barium metaniobate [Pbam], Nb-site Mo (Mo_Nb)
functional: r²SCAN with HSE06 band edges
charge-state transition level (0/+) referenced to the VBM: 3.15 eV
charge-state transition level (0/+) under the CBM: 0.93 eV
charge-state transition level (−/0) referenced to the VBM: 3.28 eV
charge-state transition level (−/0) under the CBM: 0.80 eV

Er2MgSe4 [Fd-3m], interstitial Se
functional: HSE06
remark: 4f levels left out
charge-state transition level (+/2+) referenced to the VBM: 0.03 eV
charge-state transition level (+/2+) under the CBM: 2.16 eV
charge-state transition level (0/+) referenced to the VBM: 0.35 eV
charge-state transition level (0/+) under the CBM: 1.83 eV

rubidium fluorosulfite(001) slab [P21/m], F termination above S, from the bulk band edges
functional: r2SCAN
VBM depth below vacuum: 6.49 eV

Ba3Pt2O7(130) slab [Cc], Ba6O termination above 4 O
functional: r2SCAN
work function: 3.00 eV

Y2RuPt(001) slab [P4/mmm], half a layer of Pt termination above Y
functional: r2SCAN
work function: 3.89 eV

HoAsO4 [I41/amd], interstitial As
functional: r²SCAN with HSE06 band edges
ZPL energy for electron capture by the +3 charge state: 3.69 eV
E_rel (e⁻ capture at q = +3): 2.56 eV
peak emission energy E_em for electron capture at charge +3 (if radiative): 1.13 eV
free-to-bound emission linewidth at 300 K (electron capture in charge state +3): 0.91 eV

BaRe2O8·H2O(001) slab [P-1], 2 H termination above 2 O, from the bulk band edges
functional: HSE06
EA: 2.55 eV

rocksalt yttrium bismuthide(111) slab, half a layer of Bi termination above Y
functional: r²SCAN+rVV10
work function: 4.87 eV

Na2ZnB6O11(110) slab [C2/c], O termination above Na, O, B, BO and NaBO2
functional: r2SCAN
E_surf: 0.65 J m-2

GdPuBr6 [C2]
functional: r²SCAN+rVV10
single-layer electron affinity: 5.02 eV
net magnetic moment of the monolayer: 2 μB per formula unit
layer thickness between outermost atomic planes: 3.23 Å
interlayer d-spacing of the bulk: 6.30 Å
shortest distance between atoms in adjacent layers: 3.91 Å

hexagonal La2O3 [P-3m1], Al on La's site next to Zr on La's site
functional: HSE06
remark: the host may rearrange around Al_La–Zr_La(+2)
defect magnetic moment μ in the q = +2 state: 1 μ_B

Ti3SiC(001) slab [Cmcm], Ti termination above C
functional: r2SCAN
work function: 3.68 eV